Computed values

Calculations on the third transition state in the aqueous cleavage of the B-O bond of B(OH)2-OSi(OH)3 (a cluster model of borosilicate glass) by water (6 further explicit waters, in pure water, associative path; at this point: H transfer) with ωB97M-V/SMD//B3LYP-D4 yield a bond order (Wiberg) of the B–O linkage to the departing fragment of 0.58, an IAO atomic charge at the B centre of 0.89 e and an IAO atomic charge on the departing O atom of -0.82 e.